Calculated properties

Within GGA-PBE, CoAu3AgCd3 (space group No. 99) is found to have a mass density of 12.52 g/cm^3, a mean nearest-neighbour distance of 2.877 Å, a lattice parameter a of 4.265 Å, a unit-cell parameter c of 7.984 Å and an average distance from the Au site to its first coordination shell of 2.927 Å.

Within GFN1-xTB (tight binding), ordered AlAs0.75Sb0.25 (space group No. 160) ((10-10) biaxial strain, ε∥ = +3.6%, ε⊥ = 0) is found to have an elastic strain energy of 24.55 meV atom⁻¹ and a mean in-plane normal stress in the tension-positive convention of 4.476 GPa.

SiO2 (space group No. 46) ((001) biaxial strain, ε = +1%) was studied in non-SCC DFTB (tight binding), where its elastic strain energy equals 1.446 meV atom⁻¹ and its mean in-plane normal stress in the tension-positive convention equals 1.380 GPa.

Within PBE+D3(BJ), Sb4S3Se3 (space group Pm) (+1.2% biaxial strain in the (001) plane) is found to have a longest Sb–neighbour distance in the first coordination sphere of 3.316 Å and an out-of-plane strain normal to (001) of -1.044 %.

Within rSCAN, bcc Sb is found to have a DOS near EF (about ±0.2 eV) of 0.594 states/eV per atom and a ⟨vF⟩ of 14.77 10⁵ m/s.

An ultrathin sheet of ordered HfSnTe0.5S1.5Se2 (biaxial in-plane strain ε = -2%) was studied in GGA-PBE, where its mean nearest-neighbour distance equals 2.599 Å, its z_max − z_min of the atomic positions equals 3.477 Å, its shortest Hf–neighbor distance in the first coordination shell equals 2.461 Å and its longest Hf–neighbour distance in the first coordination sphere equals 2.985 Å.

Within PBE+D3(BJ), 2H-SnS2 is found to have a volume per atom of 22.5 Å³ per atom.

Within TASK, CuAlCr4S8 (space group No. 216) (at 3 gigapascals) is found to have a magnetization M of 0.86 μB/atom.

Within HSE, RbTiOSe (space group No. 25) is found to have a largest local spin magnetic moment μ_spin of 0.860 Bohr magnetons.

CdHgTe2 (space group R3m) was studied in rSCAN (remark: doubtful: it includes the strain energy of another functional's geometry), where its formation energy from the elements equals -0.37 eV per atom.

spinel CdIn2O4 was studied in PET-MAD-S 1.6 (machine-learned potential), where its bulk modulus K equals 145 GPa.

AgCuNiSn (space group F-43m) (+1.5% biaxial strain in the (001) plane, other dimensions held) was studied in GGA-PBE, where its mean nearest-neighbour distance equals 2.742 Å, its shortest Ni–neighbor distance in the first coordination shell equals 2.742 Å and its longest Ni–neighbour distance in the first coordination sphere equals 2.742 Å.

ordered GaTe0.5Se0.5 (space group No. 187) ((0001) biaxial strain, ε = -2%) was studied in PBE+D3(BJ) (remark: doubtful), where its conduction-band effective mass equals 0.10 m_e.

Within r²SCAN, AlGaZnO4 (space group No. 160) is found to have a hole conductivity effective mass (directional harmonic mean) of 1.307 m_e.

LaScO3 (space group P3m1) was studied in GGA-PBE, where its conduction-band effective mass equals 1.05 m_e.

Ge3ZrPtS7 (space group I4mm) was studied in GGA-PBEsol, where its formation energy from the elements equals -0.30 eV per atom.

Within MACE-MPA-0 (machine-learned potential), Ba2GaTaO6 (space group No. 123) is found to have a volume per atom of 13.8 Å³ per atom.

FeNi2 (space group No. 65) ((100) biaxial strain, ε = +1.5%) was studied in GGA-PBE, where its longest Fe–neighbour distance in the first coordination sphere equals 2.571 Å and its out-of-plane strain normal to (100) equals -1.840 %.

Within GGA-PBEsol, ZnN2H4S (space group No. 4) is found to have a conduction-band effective mass of 0.63 m_e.

Within HSE, BaSrFeBiO6 (space group No. 216) (at 2 gigapascals) (remark: not the ground state) is found to have a magnetization M of 0.31 μB/atom.

MoSeTe (space group No. 6) ((001) biaxial strain, ε = -0.8%) was studied in HSE06@PBE, where its calculated minimum direct band gap equals 1.268 eV.

Within GGA-PBEsol, Ti3Al4 (space group No. 12) is found to have a mass density of 3.756 g/cm^3, a mean nearest-neighbour distance of 2.705 Å, a lattice parameter a of 9.450 Å, a cell parameter along the b axis of 4.192 Å, a unit-cell parameter c of 5.615 Å and a β (conventional cell) of 90.35 °.

HfZr2TiN4 (space group Pmm2) (Pmm2 order with 62% unlike pairs) was studied in GGA-PBE, where its volume per atom equals 11.5 Å³ per atom.

Within r²SCAN, CaPbZr2O6 (space group I-42m) is found to have a mass density of 6.415 g/cm^3, a mean nearest-neighbour distance of 2.184 Å, a lattice parameter a of 5.711 Å, a unit-cell parameter c of 8.344 Å and a Ca-site bond length averaged over the 8 nearest neighbours of 2.650 Å.

VSnS4 (space group P3m1) was studied in r²SCAN, where its magnetization M equals 0.17 μB/atom.

An ultrathin sheet of WSSe (+3% in-plane uniaxial strain perpendicular to the shortest lattice vector) was studied in PET-OMat-S (machine-learned potential), where its elastic strain energy equals 9.360 meV atom⁻¹ and its uniaxial membrane stress (negative in compression) equals 3.222 N/m.

TiSi2 (space group I4/mmm) was studied in GGA-PBE (remark: doubtful: it includes the strain energy of another functional's geometry), where its relative energy E_rel (reference: Fddd structure) equals 192.4 meV atom⁻¹.

ordered Si0.5Sn0.5 (space group No. 15) ((001) biaxial strain, ε = -0.5%) was studied in GFN1-xTB (tight binding), where its lowest optical-branch frequency at the BZ center (negative for an imaginary mode) equals 16.82 1/cm.

ordered Ge0.625Si0.375 (space group No. 25) (uniaxial [100] strain of +1.5%) was studied in GGA-PBEsol, where its calculated band gap Eg equals 0.31 eV.

Within LDA, omega-Hf (remark: doubtful) is found to have a mean nearest-neighbour distance of 2.879 Å and an average distance from the Hf site to its first coordination shell of 3.097 Å.

Measurements on PdTe2 (C6, P-3m1) at ambient pressure find a band gap of 0 eV (a metal, no gap). CdI2-type PdTe2 (at 1 gigapascals) was studied in LDA, where its calculated band gap Eg equals 0.00 eV.

TaN (space group P-62m) was studied in PW91, where its DOS near EF (about ±0.2 eV) equals 0.095 states/eV per atom.